Simulation summary

We ran r2SCAN+rVV10 on Cl6Li2ScTl (#148) and found that its dNN(Sc–Cl) is 2.49 Å, its dNN(Li–Cl) is 2.50 Å and its dNN(Tl–Cl) is 3.18 Å. We ran r2SCAN+rVV10 on La4GePTe2 (P2/m) and found that its bulk elastic modulus is 64 GPa.